Simulation summary

[DFT-PBEsol] SiO2(101) (α-cristobalite, 4.9 single silanols/nm²), band of the O-H stretch of weakly hydrogen-bonded OH bonded to Si (one mode per cell) at the reacting site before the step O-MoCl4* + H2O → O-MoCl3(OH)* + HCl (earlier: MoCl5 binds at O-H and loses Cl as HCl), cell area 1.6 nm² (remark: not checked against measurements): infrared intensity (per cell, field normal to the surface) = 3.4 km/mol
[DFT-PBEsol] Si(001)-(2×1) surface terminated with hydrogen except at the reaction site, band of the wag of BH2 bonded to Ge and Si (mixed with the bend of SiH bonded to B and two Si; one mode per cell) at the reacting site after the step BH3(g) → BH2* + H* (at the two atoms of one dimer (bare Si and bare Ge)), cell area 2.4 nm² (remark: not checked against measurements; other bonds also changed, which the equation doesn't show; the product may have lower forms): infrared intensity (per cell, field normal to the surface) = 3.4 km/mol